Calculated properties

AlN; DFT (r2SCAN); top of the phonon bands (160-site supercell, without LO-TO splitting) 898 cm-1
ZrSiO4 in I41/amd, tetragonal; DFT (r2SCAN); top of the phonon bands (180-site supercell, without LO-TO splitting) 1104 cm-1